Calculations on monoclinic (P21/c) HfO2 with Si on 18.8% of the cation sites (stress-free, one quasi-random Hf26Si6O64 cell) with r²SCAN+rVV10 (remark: the monoclinic phase is strongly distorted) yield a density of 9.173 g/cm³ and an effective polar phonon frequency of 331 cm-1.